* Ca2Pt2Cd in Immm, r2SCAN structure, axes a < b < c: HSE06 ballistic conductance per area (across the (111) plane) 0.553 ×10¹⁵ S/m²
* process CrF4(g) + e⁻ → CrF3(g) + F⁺(g) + 2e⁻: PBE0-D3(BJ)//ωB97X-D3(BJ) (remark: not checked against measurements) thermochemical threshold energy at 0 K 21.10 eV
* one lead atom on an unsupported, defect-free monolayer of InSe, at its adsorption site: r2SCAN+rVV10 Bader charge of Pb 0.88 e, Hirshfeld moment of Pb 0.00 μB, net spin moment 0 μB, shortest Pb-Se distance 2.75 Å
* amorphous In-Ga-Zn-O (In:Ga:Zn = 5:1:3), O atom (bonded to 1 In, 1 Ga and 2 Zn; 3.87 Å from the defect) at an O vacancy holding one H (charge -1; as H on metal; the missing O was bonded to 3 In and 1 Zn; nearest metals In at 1.7 Å, Zn at 2.1 Å, In at 2.5 Å, In at 2.6 Å and In at 3.4 Å): r2SCAN (remark: such values missed their lab check; a learned potential made the glass; it may ionize in a larger cell; metals trap two of the electrons, and in HSE06 such forms are almost never as stable as charge +1; the sign means little, as η is near 1) quadrupole coupling C_Q of ¹⁷O -2.47 MHz, field-gradient asymmetry η 0.93
* (101)-oriented α-cristobalite SiO2 with a single-silanol surface concentration of 4.9 × 10¹⁴ cm⁻², C atom (in C2H6NSi; bonded to 2 H, N and Si) of the adsorbed product of the step O-SiH(NMe2)2* → O-SiH(NMeCH2)* + HNMe2 (earlier: SiH(NMe2)3 binds at O-H and loses NMe2 as HNMe2), coverage = 0.61/nm2: PBEsol ΔSCF on r2SCAN+rVV10 geometries (remark: its lab check passed, but had no case like this; the product may have lower forms) core-level C 1s binding energy (from the vacuum level of the adsorbate-free surface, calibrated to one measured line) 290.76 eV
* gaseous (SiH3)2O⁺, doublet, cation of: disiloxane: ωB97X-D3(BJ) shortest Si-H distance (center to ligand) 1.471 Å, longest Si-H distance (center to ligand) 1.559 Å, Si-O distance (center to ligand) 1.647 Å, smallest H-Si-H angle (at the central atom) 110 degrees, largest H-Si-H angle (at the central atom) 121 degrees, smallest H-Si-O angle (at the central atom) 85 degrees
* gas-phase formation of TaHBr4 and BH2Br from TaBr5 and BH3 via ligand exchange: ωB97X-D3(BJ) Ta-Br distance (reacting bond in the first reactant) 2.46 Å, Ta-Br Mayer bond order (reacting bond in the first reactant) 1.15, Hirshfeld charge on the Ta in the first reactant 0.48 e, B-H distance (reacting bond in the second reactant) 1.20 Å, B-H Mayer bond order (reacting bond in the second reactant) 0.98, Hirshfeld charge on the B in the second reactant 0.18 e
* c-Si, point defect Ta_Si, uncharged, spin moment 1 μB per defect, 1e20 defects per cm³: r2SCAN + T-matrix and Boltzmann transport (remark: this method missed its lab check; leaves out scattering by the defect's spin or reorientation; rough, as its electronic state depends on the k-points; sensitive to a small gap between the defect's levels) mean phonon-defect scattering rate from the force-constant change alone (1 THz) 0.67 ns⁻¹, mean phonon-defect scattering rate from the force-constant change alone (1.5 THz) 3.9 ns⁻¹, mean phonon-defect scattering rate from the force-constant change alone (2 THz) 16 ns⁻¹, mean phonon-defect scattering rate from the force-constant change alone (3 THz) 170 ns⁻¹, mean phonon-defect scattering rate from the force-constant change alone (4 THz) 210 ns⁻¹, mean phonon-defect scattering rate from the force-constant change alone (6 THz) 100 ns⁻¹
* aqueous cleavage of the Si-Br bond of Si(SiH3)3-Br (a cluster model of silicon after a halogen's etch) by HO2⁻ (keeping its O-O bond), microsolvated by 3 extra waters, 1 mol/L etchant, associative route: ωB97M-V/SMD//B3LYP-D4 (remark: this method missed its lab check; the change with temperature is unreliable; rough, as its top isn't a saddle) Gibbs energy barrier at 80 °C (largest rise from the reactants or any minimum reached first) 40.1 kJ/mol, log10 of the Eyring rate per bond in s⁻¹ (80 °C, 1 mol/L of etchant) 6.9
* gas-phase dissociative ionization e⁻ + Cu(acac)(PF3) → Cu(acac) + PF3⁺ + 2 e⁻, acac: acetylacetonato: B2GP-PLYP-D3(BJ)//ωB97X-D3(BJ) (remark: not checked against measurements) thermochemical threshold energy at 0 K 12.84 eV
* amorphous Al2O3 with 7.2×10¹⁴ OH/cm², reaction O-H* + SiMe3(NEt2) → O-SiMe3* + HNEt2 (SiMe3(NEt2) = (diethylamino)trimethylsilane), slab cell with a surface area of 1.11 nm²: r2SCAN+rVV10 (remark: this method missed its lab check on barriers; one patch of a glass that a learned potential made; the slab has a lower form) activation barrier (from the adsorbed state) 0.88 eV, transition-state energy (relative to the separated reactants) -0.22 eV
* CH2CNC* dissociation to CH2C* + CN* on RuAl(100)-Al: optB88-vdW//rev-vdW-DF2 (remark: not checked against measurements) reaction energy (each species adsorbed separately) -0.19 eV
* 3C-GaP, point defect Ge_Ga, 1×10²⁰ cm⁻³ of defects in the +1 charge state, neglecting phonon-carrier scattering: PBEsol (partly with r2SCAN force constants) + T-matrix and Boltzmann transport (remark: the same calculation in r2SCAN missed its lab check on dopants that give free carriers; the defect's scattering is probably a little low) lattice thermal conductivity at 300 K (with only the defect's force-constant change) 87.5 W/(m K)
* amorphous In-Zn mixed oxide with a molar In-to-Zn ratio of 1:2, Zn atom (bonded to 4 O; 2.45 Å from the defect) at interstitial H (charge +1; as a hydroxyl; nearest metals Zn at 2.4 Å, Zn at 2.6 Å, Zn at 2.6 Å, In at 2.7 Å and Zn at 2.8 Å): LAK on r2SCAN geometries (remark: such values missed their lab check; a learned potential made the glass; the sign means little, as η is near 1) quadrupole coupling C_Q of ⁶⁷Zn -21.7 MHz
* SiO2 on Si3N4 (model 2), N atom (bonded to 3 Si at 1.69 to 1.97 Å; 2.0 Å from the defect's centre; 0.6 Å into the amorphous Si3N4 from the interface) at a Si dangling bond (backed by three N) (charge -1; 2.5 Å into the amorphous Si3N4 from the interface) in a stack: r2SCAN ΔSCF on HSE06 geometries (remark: atoms' shifts narrowly missed their lab check; one small model of the interface) core-level N 1s binding-energy shift (relative to the same atom without the defect) -1.61 eV
* amorphous In-Ga-Zn-O (In:Ga:Zn = 1:2:1), In atom (bonded to 6 O at 2.04 to 2.38 Å), defect-free quenched configuration #3: LAK on r2SCAN geometries (remark: such values missed their lab check, which had only other elements; a learned potential made the glass) quadrupole coupling C_Q of ¹¹⁵In -335 MHz
* the gas-phase silylation Al(CH3)3 + SiH4 → Al(SiH3)(CH3)2 + CH4: PW6B95-D3(BJ)//ωB97X-D3(BJ) (remark: not checked against measurements) activation enthalpy at 298 K (from separated reactants, singlet path) 119.9 kJ/mol
* reaction AlH3(N(CH3)3)* → AlH2(N(CH3)3)* + H* on Al-terminated θ-CuAl2(001) precovered with 2.2 dmap per nm², 1.83 nm² cell, dmap: 1-dimethylamino-2-propoxide: RPBE//rev-vdW-DF2 (remark: the saddle has no imaginary mode on a rigid slab; the surface itself rearranges; the clean surface's cell may differ in width) energy of the transition state less that on the clean surface, both relative to the gas 1.56 eV
* *MoO2Cl2 → *MoO2Cl + *Cl on Mo(110) predosed with oxygen to 10.7 atoms nm⁻², lateral cell area: 1.12 nm²: harmonic transition-state theory on rev-vdW-DF2 (remark: this method missed its lab check on clean surfaces' barriers; the layer rearranges into a higher form than its reference, and a lower one may exist; an adsorbed state may be short-lived; it may split as it lands; the layer has a lower arrangement that the search missed; the barrier may be far too high, as the path may not begin at the reactant's lowest pose; no saddle was found on the path; may be too fast, as any rise to the separated fragments isn't counted) log10 of the forward rate constant in s⁻¹ (200 °C) 3.8, log10 of the forward rate constant in s⁻¹ (300 °C) 5.4, log10 of the forward rate constant in s⁻¹ (400 °C) 6.5
* diethylzinc on clean Cu(100), intact molecule, surface coverage 0.99 nm^-2: vdW-DF2 shortest bond from adsorbate Zn to surface Cu 2.75 Å
* (211) surface of antipolar orthorhombic (Pbca) Hf0.5Zr0.5O2, long axis a, with water at a chemical potential of -1.5 eV from a free molecule's energy at 0 K, lowest termination found: r2SCAN+rVV10 (remark: not checked against measurements) water coverage 4.4 H2O per nm²
* a-HfO2 with OH coverage of 6.7 nm⁻², Si atom (in C3H7Cl2Si; bonded to C and 2 Cl, and to O of the surface) of reacted Si(nPr)Cl3 (split into C3H7Cl2Si (on O) and Cl (on Hf)), coverage = 0.84/nm2: PBEsol ΔSCF on r2SCAN+rVV10 geometries (remark: its lab check passed, but had no case like this; one small patch, and a learned potential made the glass; other products may be lower) core-level Si 2p3/2 binding energy (from the vacuum level of the adsorbate-free surface, calibrated to one measured line) 106.85 eV
* the first transition state in the aqueous cleavage of the Si-O bond of Si(OH)3-OAl(OH)3⁻ (a cluster model of a silicate of Al) by water (helped by H3PO4), 3 further explicit waters, etchant at 1 mol/L, associative path; at this point: Si-O forms: B3LYP-D4/C-PCM Si-O distance (bond to the leaving group) 1.772 Å, magnitude of the imaginary frequency 147 cm-1, Si-O distance (forming bond) 2.282 Å, angle between the forming bond and the bond to the leaving group 177 degrees
* gaseous 4-MeOC6H4NH2, name: 4-methoxyaniline: ωB97M-V//ωB97X-D3(BJ) vertical ionization energy 7.38 eV, adiabatic ionization energy 6.94 eV
* bare TiC(100), reaction BuSH → C4H9S* + H* (by C-H scission; BuSH = butanethiol), 1.21 nm² cell, gas at 10 Pa: transition-state theory on optB88-vdW//r2SCAN+rVV10 (remark: r2SCAN+rVV10 missed its lab check on sticking probabilities; with estimated vibrations) log10 of the rate constant of the reaction from the adsorbed state in s⁻¹ (250 °C) 1.5
* amorphous In-Ga-Zn-O (In:Ga:Zn = 2:1:1), O atom (neighbours Zn at 1.89 Å (which has 3 O), Zn at 2.00 Å (4 O), In at 2.11 Å (5 O), In at 2.26 Å (6 O); 2.7 Å from the defect) at an O vacancy holding one H (charge +1; as H on metal; the missing O was bonded to 2 In and 2 Zn; nearest metals Zn at 2.0 Å, In at 2.2 Å, In at 2.2 Å, Zn at 2.5 Å and Zn at 3.5 Å): HSE06 on r2SCAN geometries (remark: such values missed their lab check; a learned potential made the glass) quadrupole coupling C_Q of ¹⁷O 2.16 MHz, field-gradient asymmetry η 0.51
* O-atom transfer Ru(C6H6)(g) + N2O(g) → RuO(C6H6)(g) + N2(g): transition-state theory with Eckart tunneling on PBE0-D3(BJ)//ωB97X-D3(BJ) (ωB97X-V for some structures) (remark: the same calculation in ωB97M-V missed its lab check on rates; needs a change of spin, so may be far slower; overstated, as the saddle lies below the reactants; a path in another spin may be far faster) log10 of the rate constant in cm³ molecule⁻¹ s⁻¹ (100 °C, singlet path, high-pressure limit) -12.6, log10 of the rate constant in cm³ molecule⁻¹ s⁻¹ (200 °C, singlet path, high-pressure limit) -12.9, log10 of the rate constant in cm³ molecule⁻¹ s⁻¹ (300 °C, singlet path, high-pressure limit) -13.1, log10 of the rate constant in cm³ molecule⁻¹ s⁻¹ (400 °C, singlet path, high-pressure limit) -13.2
* zinc-blende InP in F-43m, interstitial P, charge 0, spin 1/2, about Cs symmetry, nucleus: P with 1 P at 2.13 Å and 3 In at 2.45 to 2.94 Å, part of the defect and with the most spin: HSE06 (remark: the isotropic part lacks core polarization) isotropic ³¹P hyperfine coupling a 42.8 MHz, axial ³¹P hyperfine coupling b (A∥ = a + 2b) 191 MHz
* the gas-phase dissociative ionization e⁻ + MoCp(CO)2(NO) → Mo(CO)2(NO)⁺ + Cp + 2 e⁻: PBE0-D3(BJ)//ωB97X-D3(BJ) (remark: not checked against measurements) thermochemical threshold energy at 0 K 11.73 eV
* substrate-free ZrO2 film 6 cation layers thick, cut parallel to the (110) plane of the tetragonal P42/nmc crystal, indexed with a = 3.6 Å, b = 3.6 Å, c = 5.2 Å, coverage of 1 NH3 per 26 Å² on each surface: r2SCAN+rVV10 (remark: not checked against measurements; it may have no barrier to the lower form; sensitive to the arrangement of H; only metastable; the k-mesh can miss a band edge) electron affinity (from the bulk band edge, face with the higher vacuum level) 2.14 eV, electron affinity (from the bulk band edge, face with the lower vacuum level) 2.09 eV
* gas-phase reaction Ge(OMe)4 + H2O → Ge(OH)(OMe)3 + MeOH: ωB97M(2)//PBE0-D3(BJ) (remark: not checked against measurements; the barrier from the reactants' complex may be much higher) activation enthalpy at 298 K (one step, from separated reactants) 54.5 kJ/mol
* bare Ru(0001), bis(ethylcyclopentadienyl)ruthenium adsorbed on a full inhibitor layer of butylphosphonic acid (bound by BuPO3H2 → PC4H10O3* + ½ H2; 5.7 per nm²), less one molecule per cell,, 1.57 nm² cell, gas at 10 Pa: transition-state theory on optB88-vdW//r2SCAN+rVV10 (remark: not checked against measurements; the reference layer relaxed to a lower form; with estimated vibrations) log10 of the equilibrium fractional coverage by the intact molecule, ignoring reactions (250 °C) -6.0